With ωB97M-V//ωB97X-D3(BJ), we obtain for the gas-phase dissociation CH2C≡CH⁺ → C2H + CH2⁺ (parent molecule: propargyl radical) (remark: not checked against measurements) an E_diss at 0 K of 8.11 eV. Calculations on the gas-phase dissociation IrCl(PF3)2⁻ → Ir(PF3)2⁻ + Cl with ωB97M-V//ωB97X-D3(BJ) (remark: not checked against measurements) yield an E_diss at 0 K of 4.16 eV.